a mean-field microkinetic model on optB88-vdW//rev-vdW-DF2 (worse than guessing on published processes) gives [RhCl(CO)2]2 + O3 + H2 thermal ALD of Rh on an Rh(211) substrate, reactants dosed in the order listed (doses: 10 Pa for 2 s then 100 Pa for 10 s then 100 Pa for 10 s, with 5 s purges) (remark: this model missed its lab check; every site acts as a step edge in the model; the model has no sink for the precursor's carbon, so any that stays limits growth; unlimited, CVD-like growth from an endless supply of gas) a net Rh deposition per ALD cycle at 300 °C of 78 atoms/nm² and a net Rh deposition per ALD cycle at 400 °C of 2100 atoms/nm².